Calculated properties

HfSiTi in P4/nmm by mBEEF (remark: doubtful: it includes the strain energy of another functional's geometry) → formation enthalpy -0.69 eV atom⁻¹
ScZnCoGa in F-43m by PBEsol → formation enthalpy -0.32 eV atom⁻¹
As2Cu2Y in P-3m1 by AM05 → formation enthalpy -0.61 eV atom⁻¹
CaO5Sn2 in Cmcm by SevenNet-l3i5 (machine-learned potential) → formation enthalpy -1.97 eV atom⁻¹
N6NbTaZn4 in C2 by PBEsol → formation enthalpy -0.52 eV atom⁻¹
Al4CuPtZr2 in Amm2 by r2SCAN+SOC → formation enthalpy -0.71 eV atom⁻¹
AgI4Rb2Tl in P2/m by PBEsol → formation enthalpy -1.03 eV atom⁻¹
AlGa2PSb2 in P3m1 by r²SCAN → formation enthalpy -0.31 eV atom⁻¹
MoNb2Ti in Cmm2 by MACE-MPA-0 (machine-learned potential) → formation enthalpy -0.03 eV atom⁻¹
Ga2MgSe2Te2 in C2 by rev-vdW-DF2 (remark: doubtful: it includes the strain energy of another functional's geometry) → formation enthalpy -0.61 eV atom⁻¹
VWCo2Sb2 in P-4m2 by optB86b-vdW → formation enthalpy 0.09 eV atom⁻¹
PSb3Sc4 in Cmmm by r²SCAN → formation enthalpy -1.22 eV atom⁻¹
BCu6Sn2 in Fm-3m by r²SCAN → formation enthalpy 0.23 eV atom⁻¹
BiCd2GaO6 in R3 by PBEsol → formation enthalpy -1.21 eV atom⁻¹
Zr2TiCo6Sn3 in Immm by PBEsol → formation enthalpy -0.42 eV atom⁻¹
AuZnZr in P63/mmc by HSE06 → formation enthalpy -0.50 eV atom⁻¹
MgCd4Se5 in R3m by HSE06 → formation enthalpy -0.89 eV atom⁻¹
CuLaSi3 in I4mm by r2SCAN+rVV10 (remark: doubtful: it includes the strain energy of another functional's geometry) → formation enthalpy -0.44 eV atom⁻¹
AlGa3In4Sb8 in P-4m2 by PBEsol → formation enthalpy -0.08 eV atom⁻¹
Cs2H4KRb in Cmmm by r2SCAN+D3(BJ) → formation enthalpy -0.27 eV atom⁻¹
SrGa2Ge2 in P-3m1 by SG4 → formation enthalpy -0.35 eV atom⁻¹
Ge2Si5Sn in R3m by WC (remark: doubtful: it includes the strain energy of another functional's geometry) → formation enthalpy 0.08 eV atom⁻¹
Ir3V in P63/mmc by vdW-DF3-opt2 → formation enthalpy -0.51 eV atom⁻¹
CoSn2Y in Cmcm by LDA (remark: doubtful: it includes the strain energy of another functional's geometry) → formation enthalpy -0.56 eV atom⁻¹